First-principles data

Formula & Space group & Case & Method & Remark & Result \\
\hline
4H-silicon carbide & - & Mg(Si)-O(i) associate, 4H polytype, charge -1, spin 1/2, on the quasi-cubic site of Si, about Cs symmetry, nucleus: Si with 4 C at 1.81 to 1.88 Å, 1.81 Å from the atom with the most spin, mean of 2 alike & DD-PBE0 on HSE06 geometries & the isotropic part lacks core polarization & A_iso(²⁹Si) 29.1 MHz; anisotropic HF interaction constant b for ²⁹Si (defined by A∥ = a + 2b) 0.69 MHz \\
beta-silicon nitride & - & Ge(Si)-Ge(Si) associate, charge -1, spin 1/2, about C1 symmetry, nucleus: N with 2 Si at 1.65 to 1.68 Å and 1 Ge at 1.91 Å, 1.91 Å from the atom with the most spin & DD-PBE0 on HSE06 geometries & this charge is never the stable one & a_iso(¹⁴N) 86.9 MHz; dipolar hyperfine coupling T of ¹⁴N (A∥ = A_iso + 2T) 7.07 MHz; ¹⁴N nuclear quadrupole coupling constant -1.89 MHz; net spin within the atom's Voronoi cell 0.162 electrons \\
PtAl2 & Fm-3m & fluorite-type structure, under a constant hydrostatic pressure of 8 GPa, in shear on (001) along [110], other stresses relaxed, stress and strain counted from the hydrostatic state & r2SCAN & past the first instability in r2SCAN & enthalpy of deformation (30.5% strain in shear) 173.2 meV atom⁻¹; enthalpy of deformation (31.5% strain in shear) 182.3 meV atom⁻¹; enthalpy of deformation (32.4% strain in shear) 190.3 meV atom⁻¹ \\
NbC & Fm-3m & V on Nb's site & RPBE on r2SCAN geometries & - & μ(V) 0 μB \\
gas-phase dissociation W(CO)5(PMe3)⁻ → W(CO)4(PMe3)⁻ + CO & - & - & ωB97M-V//ωB97X-D3(BJ) & not checked against measurements; more diffuse functions might bind the anion more & energy change on dissociation at 0 K 0.43 eV \\
hafnium orthosilicate & I4_1/amd, #141 & La(Hf)-H(i) associate, charge +2, spin 1, about C1 symmetry, nucleus: O with 1 Si at 1.66 Å and 2 Hf at 2.19 to 2.29 Å, 2.25 Å from the atom with the most spin & HSE06 & the defect's images may have set the spin's place & ¹⁷O A-tensor eigenvalue of smallest magnitude 1.37 MHz; principal component of A(¹⁷O) with the second-largest magnitude 2.08 MHz; largest-magnitude principal value of the ¹⁷O hyperfine tensor -84.4 MHz; core-polarization contribution to the ¹⁷O isotropic hyperfine coupling constant 24.2 MHz \\
TiB2 & P6/mmm & Ge on B's site & optB86b-vdW on r2SCAN geometries & not checked against measurements; may not be converged with the cell's size & heat of solution of germanium (references: bulk Ge and bulk B) 4.37 eV \\
Ti2CN & I4_1/amd, #141 & Ca(Ti) defect, ordered phase of the alloy & PBEsol on r2SCAN geometries & not checked against measurements & heat of solution of calcium (references: bulk Ca and bulk Ti) 3.69 eV \\